Calculated properties

LAK on r2SCAN geometries predicts that an O atom (bonded to 2 In and 1 Ga at 1.86 to 2.08 Å) in a-InGaZnO4 obtained at a quenching rate of 3 K ps⁻¹ (non-defective cell, melt-quench realization 7) (remark: such values missed their lab check; a learned potential made the glass) has a ¹⁷O quadrupole coupling constant (C_Q) of 4.28 MHz.
rev-vdW-DF2//r2SCAN+rVV10 gives the etch step (*O)3SiCl + HCl(g) → (*O)2SiCl2 + *OH (HCl breaking the Si-O back bond) on low-cristobalite SiO2(101) carrying 4.9 single silanol (≡Si–OH) sites per nm² (1.63 nm² surface cell) (remark: not checked against measurements) an E_ads of the reactant (negative if bound) of -0.32 eV, a product energy relative to the separated reactants of 0.92 eV and a reaction energy from separated reactants to product at the most favorable site found of 0.11 eV.